crystal & symmetry & system & theory & result \\
\hline
SrIn2Te2Se2 & Cccm & Mn substituting for In & the study of a defect in HSE06 (in r2SCAN+rVV10's lattice) & acceptor transition level of the defect above the valence band maximum (HSE06) 0.43 eV; depth of the deepest CTL from the closest band edge (HSE06 hybrid functional) 0.43 eV \\
Mg2Al2Se3S2 & P-3m1 & vanadium substituting for Al & the study of a defect in HSE06 (with r2SCAN+rVV10's lattice and size correction) & acceptor transition level of the defect above the valence band maximum (HSE06) 1.20 eV; depth of the deepest CTL from the closest band edge (HSE06 hybrid functional) 1.20 eV \\
CdBeSe2 & Pna21 & Ga substituting for Be & the study of a defect in HSE06 (with r2SCAN's lattice and size correction) & acceptor transition level of the defect above the valence band maximum (HSE06) 2.66 eV; depth of the deepest CTL from the closest band edge (HSE06 hybrid functional) 0.15 eV; gallium donor binding energy below the conduction band edge with the HSE06 hybrid functional 0.15 eV \\
Ag2GeO3 & P212121 & interstitial F & the study of a defect in HSE06 (in r2SCAN's lattice) & acceptor transition level of the defect above the valence band maximum (HSE06) 0.44 eV; depth of the deepest CTL from the closest band edge (HSE06 hybrid functional) 0.44 eV \\
PbFCl-type SrIF & - & La substituting for Sr & the study of a defect in HSE06 (with r2SCAN+rVV10's lattice and size correction) & acceptor transition level of the defect above the valence band maximum (HSE06) 5.31 eV; depth of the deepest CTL from the closest band edge (HSE06 hybrid functional) 1.10 eV; E_C − E_D of the dopant (HSE06) 1.10 eV \\
Bi2Mg4O9 & P-3c1 & interstitial H & the study of a defect in HSE06 (with r2SCAN+rVV10's lattice and size correction) & acceptor transition level of the defect above the valence band maximum (HSE06) 2.96 eV; depth of the deepest CTL from the closest band edge (HSE06 hybrid functional) 0.50 eV; interstitial H donor level below the CBM (HSE06) 0.50 eV; E_f(H_i⁺, E_F = E_VBM) from HSE06 referenced to H2(g) -2.22 eV \\
XeTe2O2F10 & P21/c & Sb substituting for Te & the study of a defect in HSE06 (with r2SCAN+rVV10's lattice and size correction) & acceptor transition level of the defect above the valence band maximum (HSE06) 1.68 eV; depth of the deepest CTL from the closest band edge (HSE06 hybrid functional) 1.68 eV \\
ZrSe2 & P-3m1 & vanadium substituting for Zr & the study of a defect in HSE06 (with r2SCAN+rVV10's lattice and size correction) & acceptor transition level of the defect above the valence band maximum (HSE06) 0.01 eV; depth of the deepest CTL from the closest band edge (HSE06 hybrid functional) 0.01 eV \\
hilgenstockite (Ca4O(PO4)2) & - & F substituting for O & the study of a defect in HSE06 (with r2SCAN's lattice and size correction) & acceptor transition level of the defect above the valence band maximum (HSE06) 3.61 eV; depth of the deepest CTL from the closest band edge (HSE06 hybrid functional) 2.62 eV; E_C − E_D of the dopant (HSE06) 2.62 eV \\
Zn4TeSe3 & R3m & F on Se's site & the study of a defect in HSE06 (with r2SCAN+rVV10's lattice and size correction) & acceptor transition level of the defect above the valence band maximum (HSE06) 1.18 eV; depth of the deepest CTL from the closest band edge (HSE06 hybrid functional) 0.38 eV; fluorine donor binding energy below the conduction band edge with the HSE06 hybrid functional 0.38 eV \\
trigonal GeSb4Te7 & - & Br substituting for Te & the study of a defect in HSE06 (with r2SCAN+rVV10's lattice and size correction) & acceptor transition level of the defect above the valence band maximum (HSE06) 0.48 eV; depth of the deepest CTL from the closest band edge (HSE06 hybrid functional) 0.03 eV; bromine donor binding energy below the conduction band edge with the HSE06 hybrid functional 0.03 eV \\
Be2Ge2As3P & C2 & Zr on Ge's site & the study of a defect in HSE06 (with r2SCAN's lattice and size correction) & acceptor transition level of the defect above the valence band maximum (HSE06) 1.32 eV; depth of the deepest CTL from the closest band edge (HSE06 hybrid functional) 0.00 eV \\